First-principles data

reaction Cu(acac)2* → Cu(acac)* + acac* on Al-terminated θ-CuAl2(001) precovered with 5.5 CH3 per nm², 1.83 nm² cell, acac: acetylacetonate | rev-vdW-DF2 (remark: this method missed its lab check on clean surfaces' barriers; a bond is so stretched that an adsorbate may be little more than its pieces; the layer rearranges into a higher form than its reference, and a lower one may exist; the saddle has no imaginary mode on a rigid slab; the surface itself rearranges) | activation barrier from the adsorbed reactant 0.52 eV
decomposition of adsorbed SiI<sub>2</sub>N(C(CH<sub>3</sub>)(NCH(CH<sub>3</sub>)<sub>2</sub>))(CH(CH<sub>3</sub>)<sub>2</sub>) to adsorbed N,N'-diisopropylacetamidinate and adsorbed SiI<sub>2</sub> on the Ni termination of δ-Ni<sub>2</sub>Si(100) (indexed with b < a < c), iPr-amd: N,N'-diisopropylacetamidinate | rev-vdW-DF2 (remark: this method missed its lab check) | activation barrier from the adsorbed reactant 0.37 eV
CF(ads) → C(ads) + F(ads) on Mo(110) | optB88-vdW//rev-vdW-DF2 (remark: the same calculation in rev-vdW-DF2 missed its lab check) | activation barrier from the adsorbed reactant 0.62 eV
H<sub>2</sub>O* dissociation to OH* + H* on O/Ir(111) with 5.8 O atoms/nm², 1.03 nm² surface supercell | optB88-vdW//rev-vdW-DF2 (remark: the same calculation in rev-vdW-DF2 missed its lab check on clean surfaces' barriers) | activation barrier from the adsorbed reactant 1.09 eV | reverse activation barrier from the separately adsorbed products 0.63 eV | energy of the transition state less that on the clean surface, both relative to the gas 0.01 eV
reaction Ni(tmeda)Cl2* → Ni(CH3N(CH2)CH2CH2N(CH3)CH3)Cl2* + H* on Al/Ni-terminated NiAl(110) precovered with 12.2 Al per nm², 1.64 nm² cell, tmeda: tetramethylethylenediamine | r2SCAN+rVV10//rev-vdW-DF2 (remark: the same calculation in rev-vdW-DF2 missed its lab check on clean surfaces' barriers; an adsorbed state may be short-lived; it may split as it lands; only an estimate, as no saddle converged; may be bound too weakly, as this method favours another spin) | activation barrier from the adsorbed reactant 0.85 eV
reaction MoH2(cyclo[CCHCHCHCH])(Cp)* → MoH2(Cp)* + cyclo[CCHCHCHCH]* on Si-terminated Mo3Si(110) | optB88-vdW//rev-vdW-DF2 (remark: the same calculation in rev-vdW-DF2 missed its lab check) | activation barrier from the adsorbed reactant 0.76 eV
reaction N2* → 2 N* on Si-terminated C49-TiSi2(021) (axes a < c < b) | r2SCAN+rVV10//rev-vdW-DF2 (remark: the same calculation in rev-vdW-DF2 missed its lab check) | activation barrier from the adsorbed reactant 0.12 eV | energy of the transition state relative to the gas-phase reactant -0.24 eV
dissociation of adsorbed SiCl<sub>4</sub> into SiCl<sub>3</sub>* and Cl* on Si-terminated t-WSi<sub>2</sub>(112) (tetragonal) | optB88-vdW//rev-vdW-DF2 (remark: the same calculation in rev-vdW-DF2 missed its lab check; the saddle is mainly another motion than the bond's breaking) | activation barrier from the adsorbed reactant 0.43 eV | energy of the transition state relative to the gas-phase reactant -0.08 eV
elementary step SiBr<sub>3</sub>Cl* + * → SiBr<sub>2</sub>Cl* + Br* on NbSi<sub>2</sub>(10-12) with Si termination | rev-vdW-DF2 (remark: this method missed its lab check) | activation barrier from the adsorbed reactant 0.27 eV | energy of the transition state relative to the gas-phase reactant -0.23 eV
reaction Mo((CH3)3CN)2(N(CH3)2)2(NH2)* → Mo((CH3)3CN)2(HN(CH3)2)(N(CH3)2)(NH)* on Mo/N-terminated β-Mo2N(001) | r2SCAN+rVV10//rev-vdW-DF2 (remark: the same calculation in rev-vdW-DF2 missed its lab check; the program warned about an electronic state; a much lower path may exist) | activation barrier from the adsorbed reactant 2.40 eV
the reaction AlH(CH3)2Cl* → Al(CH3)2Cl* + H* on Al/Rh-terminated RhAl(110) | r2SCAN+rVV10//rev-vdW-DF2 (remark: the same calculation in rev-vdW-DF2 missed its lab check; a bond is so stretched that an adsorbate may be little more than its pieces; the top lies below the separated reactants or products) | activation barrier from the adsorbed reactant 0.00 eV
reaction cyclo[CH(SiCl2)CHCHCHCH]* → (Cp)* + SiCl2* on Ni/Si-terminated NiSi(010) (axes b < a < c) | RPBE//rev-vdW-DF2 | activation barrier from the adsorbed reactant 0.95 eV
the reaction Ta(N(CH3)2)3(NH2)* → Ta(N(CH3)2)3(NH)* + H* on N-terminated ε-TaN(10-11) | r2SCAN+rVV10//rev-vdW-DF2 (remark: the same calculation in rev-vdW-DF2 missed its lab check) | activation barrier from the adsorbed reactant 0.87 eV
the reaction CHNH2* → CHNH* + H* on Si-terminated IrSi(011) (axes b < a < c) | RPBE//rev-vdW-DF2 | activation barrier from the adsorbed reactant 0.88 eV
reaction CH<sub>2</sub>C(CH)C(CH<sub>2</sub>)CH<sub>2</sub>* → CH<sub>2</sub>C(CH<sub>2</sub>)C(CH)CH* + H* on Ru/Si-terminated CsCl-type RuSi(110) | r2SCAN+rVV10//rev-vdW-DF2 (remark: the same calculation in rev-vdW-DF2 missed its lab check) | activation barrier from the adsorbed reactant 0.73 eV
CH<sub>3</sub>C(CH<sub>2</sub>)CHC(CH<sub>2</sub>)CH<sub>2</sub>* → CH<sub>3</sub>C(CH)CHC(CH<sub>2</sub>)CH<sub>2</sub>* + H* on Ru(10-15) | rev-vdW-DF2 (remark: this method missed its lab check) | activation barrier from the adsorbed reactant 0.76 eV
elementary step RuH<sub>2</sub>(PF<sub>3</sub>)<sub>3</sub>* + * → RuH(PF<sub>3</sub>)<sub>3</sub>* + H* on RuAl(100) with Al termination | RPBE//rev-vdW-DF2 | activation barrier from the adsorbed reactant 0.25 eV
iodine transfer from cyclo[CH(SiI)CHCHCHCH]* to the Sc/Si-terminated ScSi(010) surface (forming cyclo[CH(Si)CHCHCHCH]* + I*, axes c < a < b) | RPBE//rev-vdW-DF2 (remark: the path may rise further; a lower path, on which other bonds change too, may exist; the barrier may be far too high, as the path may not begin at the reactant's lowest pose; only an estimate, as no saddle converged) | activation barrier from the adsorbed reactant 1.43 eV
decomposition of surface-bound Al(CH<sub>3</sub>)I<sub>2</sub> to surface-bound AlI<sub>2</sub> and CH<sub>3</sub> on aluminum-terminated Al<sub>3</sub>Ti(110) | rev-vdW-DF2 (remark: this method missed its lab check) | activation barrier from the adsorbed reactant 0.29 eV | energy of the transition state relative to the gas-phase reactant -1.72 eV
Al(CH<sub>3</sub>CH(CH<sub>2</sub>)CH<sub>3</sub>)3Br* → Al(CH<sub>3</sub>CH(CH<sub>2</sub>)CH<sub>3</sub>)3* + Br* on the Al-terminated γ-TiAl(110) surface | rev-vdW-DF2 (remark: this method missed its lab check; only an estimate, as no saddle converged) | activation barrier from the adsorbed reactant 0.38 eV
the reaction CHC(O)CHCO* → OCCHCO* + CH* on Co(0001) | r2SCAN+rVV10//rev-vdW-DF2 (remark: the same calculation in rev-vdW-DF2 missed its lab check) | activation barrier from the adsorbed reactant 0.34 eV
the reaction Al(C2H5)(CH3)* → Al(CH3)* + C2H5* on Al-terminated Al3Ta(110) | r2SCAN+rVV10//rev-vdW-DF2 (remark: the same calculation in rev-vdW-DF2 missed its lab check; the top lies below the separated reactants or products) | activation barrier from the adsorbed reactant 0.07 eV
elementary step Hf(NH)Cl<sub>3</sub>* → HfNCl<sub>3</sub>* + H* at the Hf/N-terminated (100) surface of HfN | rev-vdW-DF2 (remark: this method missed its lab check; the program warned about an electronic state) | activation barrier from the adsorbed reactant 1.81 eV
elementary step COH* → CO* + H* at the Al/Ir-terminated (110) surface of IrAl | RPBE//rev-vdW-DF2 (remark: the saddle is mainly another motion than the bond's breaking) | activation barrier from the adsorbed reactant 0.82 eV
SiH<sub>2</sub>I_ad → SiHI_ad + H_ad on PtSi (011) (Si-terminated, axes b < a < c) | RPBE//rev-vdW-DF2 | activation barrier from the adsorbed reactant 0.75 eV
reaction Ti(NH2)CpCl3* → TiCp(NH)Cl3* + H* on N/Ti-terminated TiN(100) | r2SCAN+rVV10//rev-vdW-DF2 (remark: the same calculation in rev-vdW-DF2 missed its lab check) | activation barrier from the adsorbed reactant 1.56 eV
the reaction SiH3CH2CHCH2* → CH2CHCH2* + SiH3* on Si-terminated CoSi2(111) | r2SCAN+rVV10//rev-vdW-DF2 (remark: the same calculation in rev-vdW-DF2 missed its lab check) | activation barrier from the adsorbed reactant 1.29 eV | energy of the transition state relative to the gas-phase reactant 0.30 eV
CCN* → CN* + C* step on the tetragonal MoSi<sub>2</sub>(112) surface with Si termination | r2SCAN+rVV10//rev-vdW-DF2 (remark: the same calculation in rev-vdW-DF2 missed its lab check) | activation barrier from the adsorbed reactant 2.01 eV
reaction Rh(EtCp)* → Rh(cyclo[C(CHCH3)CHCHCHCH])* + H* on Rh(111) precovered with 4.0 N per nm², 1.01 nm² surface supercell | optB88-vdW//rev-vdW-DF2 (remark: the same calculation in rev-vdW-DF2 missed its lab check on clean surfaces' barriers) | activation barrier from the adsorbed reactant 1.13 eV | reverse activation barrier from the separately adsorbed products 0.69 eV
decomposition of the HF adsorbate to F and H adatoms on silicon-terminated TaSi<sub>2</sub>(10-12) | optB88-vdW//rev-vdW-DF2 (remark: the same calculation in rev-vdW-DF2 missed its lab check) | activation barrier from the adsorbed reactant 0.16 eV | energy of the transition state relative to the gas-phase reactant -0.08 eV
the reaction HCl* → Cl* + H* on Si-terminated Mo5Si3(110) | RPBE//rev-vdW-DF2 | activation barrier from the adsorbed reactant 0.23 eV | energy of the transition state relative to the gas-phase reactant 0.25 eV
SiH<sub>2</sub>CH<sub>3</sub>(a) → CH<sub>3</sub>(a) + SiH<sub>2</sub>(a) on the tungsten (110) surface | RPBE//rev-vdW-DF2 | activation barrier from the adsorbed reactant 1.20 eV